Calculated properties

| crystal | space group | case | functional | remark | isotropic hf interaction constant a of ⁶⁹Ga [MHz] | axial hyperfine coupling constant b of ⁶⁹Ga (with A∥ = a + 2b) [MHz] |
|---|---|---|---|---|---|---|
| monoclinic gallium oxide | - | point defect V_Ga, charge +1, spin 1, on the Ga site with 4 O at a mean 1.84 Å, about C1 symmetry, nucleus: Ga with 6 O at 1.91 to 2.17 Å, 8.55 Å from the atom with the most spin | r2SCAN on HSE06 geometries | a lower, rearranged state exists; the state is in doubt; the isotropic part lacks core polarization; in a test radical the isotropic part was over 25% off the all-electron value | -12.8 | 0.59 |
| wurtzite GaN | P63mc | Au on Ga's site, charge -1, spin 1/2, about C3v symmetry, nucleus: Ga with 4 N at 1.95 to 1.96 Å, 5.19 Å from the atom with the most spin | DD-PBE0 on HSE06 geometries | the isotropic part lacks core polarization | -5.30 | 0.27 |